Simulation summary

Formula, Space group, Case, Method, Remark, Result, measured
HgMgZn4S4Se2, Cm, -, PET-OMAD-S (machine-learned potential), -, ΔH_f -0.75 eV per atom, -
Ba2Cu2PSb, #187, -, DFT (PBE), -, DOS near E_F (about ±0.4 eV) 0.237 states/eV per atom, -
Li4BrCl3, Pm-3m, -, PET-MAD-S 1.6 (machine-learned potential), -, K_0 34 GPa, -
VSn4S10, #12, "freestanding sheet, 1 layer thick", PBE+D3(BJ), doubtful: the cell's symmetry or starting geometry may have kept it from a lower structure, average nearest-neighbor distance 2.512 Å, -
HfMoSi, Pnma, "(001) surface, 4.1 Å film", DFT (PBE), -, surface energy γ 2.44 J m-2, -
Al2NP, #156, "(11-20) surface plane, film thickness 8.7 Å", DFT (PBE), -, surface energy γ 0.28 J m-2, -
MoSiC2, P63mc, "neutral Si vacancy, 32-atom cell, from the pure elements", DFT-LDA, doubtful: it includes the strain energy of another functional's geometry, formation energy 4.06 eV, -
W, #229, "(110) surface plane, film thickness 4.5 Å", LDA+SOC, doubtful: it includes the strain energy of another functional's geometry, surface energy γ 3.50 J m-2, "W (bcc, Im-3m): mean surface energy 2.8 J/m²"
ordered ThSe0.5S2.5, #6, "freestanding sheet, 1 layer thick", rVV10, doubtful, ionisation energy 6.28 eV, -
Mg2ZnCl6, -, freestanding sheet, DFT (PBE), -, computed largest energy gap near the Fermi level 4.749 eV; computed energy separation between the highest filled and lowest empty states 4.749 eV, -
CoCuAl, #216, "(110) surface plane, film thickness 7.7 Å", DFT (PBE), -, DOS near E_F (about ±0.2 eV) 0.759 states/eV per atom; spin polarisation near the Fermi level -65.24 %; maximum site-projected spin moment 1.698 μ_B, -
HfTaSi, Fmmm, "(110) surface, 8.9 Å film", DFT (PBE), -, computed E_gap 0.00 eV, -